Calculated properties

Co(iPr-dad)2 adsorbed on Al/Co-terminated CoAl(110), iPr-dad: 1,4-diisopropyl-1,4-diazabutadiene / rev-vdW-DF2 / d(Co_ads–Al_surf), shortest 2.91 Å / d(N_ads–Co_surf), shortest 1.98 Å / d(C_ads–Co_surf), shortest 2.08 Å / d(N_ads–Al_surf), shortest 2.06 Å / d(H_ads–Co_surf), shortest 1.76 Å / largest C-C bond length inside the adsorbate 1.54 Å